formula & system & theory & remark & quadrupole coupling C_Q of ¹⁷O [MHz] & field-gradient asymmetry η \\
\hline
amorphous InGaZnO4 quenched at 3 K/ps & O atom (neighbours In at 2.16 Å (which has 6 O), In at 2.18 Å (6 O), In at 2.19 Å (6 O); 3.76 Å from the defect) at an O vacancy (charge 0; the missing O was bonded to 2 Ga and 1 Zn; nearest metals Zn at 1.4 Å, Ga at 1.6 Å, Ga at 2.6 Å, Ga at 3.2 Å and Zn at 3.5 Å) & HSE06 on r2SCAN geometries & such values missed their lab check; a learned potential made the glass; the sign means little, as η is near 1 & 3.71 & 0.89 \\